DFT results

compound	system	method	In-N(amino) bond length [Å]	minimum In–O(H2O) bond distance [Å]	d_max(In–OH2) [Å]
aqueous species In(C2H8N2)(H2O)4³⁺	octahedral, singlet, ligand bound by 2 amine N; ligand, in any protonation state: ethylenediamine	B3LYP-D4/C-PCM with no outer waters	2.240	2.218	2.243